Simulation summary

gaseous dicobalt hexacarbonyl tert-butylacetylene (CCTBA), C atom (bonded to H, C and 2 Co), free molecule
functional: r2SCAN on r2SCAN+rVV10 geometries
ground-state Bader charge of C: -0.36 e
Bader charge on C in the core-hole state, including the charge of the hole: -1.25 e

amorphous Al2O3 with 7.2 OH per nm², HfCl4 adsorbed on a full inhibitor layer of (dimethylamino)trimethylsilane (bound by SiMe3(NMe2) + H* → SiC3H9* + C2H7N; 2.7 per nm²), less one molecule per cell,, 1.11 nm² cell, gas at 10 Pa
functional: transition-state theory on rev-vdW-DF2//r2SCAN+rVV10
remark: not checked against measurements; one patch of a glass that a learned potential made; the slab has a lower form; with estimated vibrations
common logarithm of the fraction of sites occupied by the intact molecule at equilibrium at 250 °C, disregarding reactions: -0.1

Ru(0001), with a full layer of H in fcc hollows, N atom (in C3H2CoNO4; bonded to H, O and Co, and to Ru of the surface) of reacted Co(CO)3(NO) (turned into C3HCoNO4 (with H from the slab, on H and Ru)), coverage 0.99 per nm²
functional: r2SCAN on r2SCAN+rVV10 geometries
remark: other products may be lower
ground-state Bader charge of N: -0.54 e
Bader charge on N in the core-hole state, including the charge of the hole: -0.72 e
adsorbate's uptake of Bader electrons in response to core ionisation (overstates the charge transfer): 0.81

vitreous Si₂N₂O, one H2O molecule
functional: PBE0-D3(BJ) on r2SCAN+rVV10 geometries
remark: not checked against measurements; a learned potential made the glass; for the intact gas, which may also react with the glass
E_sol (most stable site, vs. free gas, < 0 if bound, median of 5 cells): -0.58 eV

the gas-phase dissociative ionization e⁻ + Si(GeH3)F3 → SiF3⁺ + GeH3 + 2 e⁻
functional: PBE0-D3(BJ)//ωB97X-D3(BJ)
remark: not checked against measurements
reaction threshold energy from thermochemistry at 0 K: 12.55 eV

InGaZnO₄ (amorphous, quench rate = 270 K/ps), In atom (bonded to 6 O at 2.07 to 2.42 Å), defect-free, melt-quenched sample 3
functional: r2SCAN
remark: such values missed their lab check, which had only other elements; a learned potential made the glass
¹¹⁵In quadrupole coupling C_Q (eQV_zz/h): 227 MHz
asymmetry parameter η of the electric field gradient tensor: 0.73

1.5×10²¹ cm⁻³ B-doped Si₃Ge (P-4m2 host, Ge-site dopant fraction 12.5%), long-range-ordered alloy, regularly spaced neutral dopants, constrained to the pristine r2SCAN cell, no SO coupling
functional: TASK on r2SCAN geometries
remark: not checked against measurements
Fermi energy measured down from the top of the valence band in the dopant-free host with as many holes and a uniform neutralizing background: 0.478 eV

hydrolytic cleavage of Si–H by liquid water in the SiH₂(GeH₃)–H cluster representing SiGe, +3 explicit H2O, pure H2O, direct, no adduct
functional: LC-ωPBE-D3(BJ)/SMD//B3LYP-D4
remark: this method missed its lab check; the change with temperature is unreliable
log10 k (Eyring, per bond, k in s⁻¹, 80 °C, pure water): -7.4
log10 k (Eyring, per bond, k in s⁻¹, 160 °C, pure water): -5.2